Computed values

Crystal; Space group; Functional; Remark; Formation enthalpy [eV per atom]
Ba8Cu3Pd3Zn2; P1, No. 1; LDA; doubtful: it includes the strain energy of another functional's geometry; -0.16
NbVRu3Pb2; R3m, No. 160; PET-OMAD-S (machine-learned potential); -; 0.15